| Compound | Method | Result |
|---|---|---|
| Mo Σ17(410) grain boundary | r2SCAN (VASP, on a learned potential's structure, cutoff ev: 450, mesh ang: 45, semicore: True) | boundary energy 2.172 J/m² |
| Cu Σ9(114) grain boundary (structure 2) | PET-MAD (a learned potential, grain ang: 20, relaxed ang: 15) | boundary energy 0.729 J/m²; excess volume 0.255 Å |